Simulation summary

1. Co2Si2TiZr (space group Imma, no. 74): SCAN (remark: doubtful: it includes the strain energy of another functional's geometry) formation energy referenced to the P4/nmm phases of ZrCoSi and TiCoSi 23.91 meV per atom